compound  symmetry  method  result
monoclinic LuSbI6  C2  optB88-vdW  harmonic mean of the directional hole effective masses 1.071 m₀
monoclinic InGaTe3  C2  HISS+SOC  calculated smallest valence-to-conduction band gap at the same k-point 1.275 eV